DFT results

NH₄V₃O₇ in P1̄; r2SCAN+U+rVV10 shifted to the HSE06 gap; calculated optical absorption onset relative to E_g 0.05 eV; photon energy at which the direct absorption coefficient reaches 10 μm⁻¹ 2.61 eV; optical absorption coefficient for vertical transitions at a wavelength of 589 nm 0.00 per μm; theoretical maximum power conversion efficiency of a 0.5 μm thick solar cell from direct absorption 16.9 %